DFT-PBE run on AgLi (Pm-3m), lattice parameters set to MgAg values finished: calculated energy band gap = 0.00 eV
MACE-MPA-0 (machine-learned potential) run on CeBaNaPO6 (F-43m) (remark: without LO-TO splitting) finished: highest optical phonon frequency at Γ = 672 cm^-1